Calculated properties

Ru (P63/mmc), Ti-H pair (Ti on Ru's site and interstitial H), 96-site supercell by PBEsol on rescaled r2SCAN geometries (remark: not checked against measurements; only an order of magnitude, with no vibrational entropy) → base-10 logarithm of the mass-action constant for pair formation at 100 °C (dilute solution, concentrations per host atom) 3.0, base-10 logarithm of the mass-action constant for pair formation at 400 °C (dilute solution, concentrations per host atom) 2.1